PBEsol ΔSCF on HSE06 geometries run on Si(001)–SiO₂ interface, Si atom (bonded to 3 O at 1.61 to 1.62 Å and 1 B at 2.09 Å; bonded to the added B; 0.3 Å into the Si from the interface) at a Si dangling bond (backed by three Si, a model of the Pb1 centre) with B in place of the Si (charge 0; 1.1 Å into the Si from the interface) in a stack (remark: atoms' shifts narrowly missed their lab check; one small model of the interface; the frozen core made Si's shifts 12% too large in test molecules) finished: defect-induced shift in the Si 2p binding energy of the same atom = -0.17 eV, initial-state contribution to the Si 2p core-level shift relative to the same atom without the defect = -0.18 eV, final-state term of ΔEB(Si 2p) relative to the same atom in the defect-free model = 0.01 eV